Task: estimate the HSE result for Zr2Ti2Hg [Cmmm, no. 65].
Answer: theoretical E_gap 0.0 eV

Q: What does r2SCAN+rVV10 give for BaNiCu2 [R-3m, no. 166]?
A: The volume per atom is 20 Å³/atom.

Q: What does r2SCAN+D3(BJ) give for CS2 [P42/mnm, no. 136] (pressurized to 0.5 GPa)?
A: The volume per atom is 25 Å³/atom.

Q: What does r2SCAN+D3(BJ)-ATM give for Ca2YTe3 [P-3m1]?
A: The density of states N(E) averaged over approximately EF ± 0.2 eV is 0.275 states/eV per atom.

Task: estimate the HSE result for RbK4CuAs2 [R-3m, no. 166].
Answer: theoretical smallest direct gap 1.575 eV, G_VRH 7.19 GPa, VRH Young's modulus 19.05 GPa, elastic tensor component C11 35.44 GPa, elastic tensor component C12 13.38 GPa and elastic tensor component C13 5.56 GPa

Q: What does GGA-PBEsol give for Na2HgSnS2Te2 [Fmm2, no. 42]?
A: The volume per atom is 32 Å³/atom.

Task: estimate the DFT-LDA result for CoPS3 [C2/m, no. 12].
Answer: density of states N(E) averaged over approximately EF ± 0.2 eV 0.549 states/eV per atom

Task: estimate the optB86b-vdW result for MgZn3Hg2S6 [P1, no. 1] (remark: doubtful: it includes the strain energy of another functional's geometry).
Answer: formation energy -0.8 eV per atom

Q: What does rev-vdW-DF2 give for Hf2ZrSn2Se10 [P-3m1, no. 164] (-2% equibiaxial strain in (0001)) (remark: doubtful: the gap is so narrow that the bands may be crossed or inverted)?
A: The theoretical E_gap is 0.1 eV.

Q: What does r²SCAN give for Ca2CrRh3 [R-3m, no. 166]?
A: The density of states N(E) averaged over approximately EF ± 0.4 eV is 0.634 states/eV per atom and the maximum spin magnetic moment on a single atom is 2.953 Bohr magnetons.

Task: estimate the PET-OMat-S (machine-learned potential) result for VMnIrRh [Pmmm, no. 47] (+4.5% equibiaxial strain in (001)).
Answer: volume per atom 14 Å³/atom

Task: estimate the GGA-PBEsol result for V4GaGeC2 [P-6m2, no. 187].
Answer: density of states N(E) averaged over approximately EF ± 0.2 eV 0.542 states/eV per atom